crystal	symmetry	system	method	ionization energy [eV]
Ba5Sb2OSe	P4/mmm	(001) surface, ending in BaSe over Ba, from the bulk band edges	HSE06 hybrid DFT	3.54